DFT results

compound & case & functional & remark & E − E(bulk R-3c corundum + free H2O) at 0 K [meV per cation] \\
\hline
8-cation-layer α-Al2O3(01-12) slab (corundum, R-3c) in vacuum & indexed with a = 4.8 Å, b = 4.8 Å, c = 13.0 Å, coverage of 2 H2O per 24 Å² on each surface & r2SCAN+rVV10 & not checked against measurements & -50.3 \\